DFT results

Crystal  System  Theory  Remark  ⁷⁵As nuclear quadrupole coupling constant [MHz]  Atomic spin population (Voronoi partitioning) [electrons]
gallium arsenide (GaAs)  Se–vacancy defect pair (SeAs–VGa), charge -1, spin 1/2, about Cs symmetry, nucleus: As with 3 Ga at 2.43 to 2.47 Å, with the most spin, mean of 2 alike  r²SCAN on HSE06 geometries  probably depends on the cell's size  38.2  0.238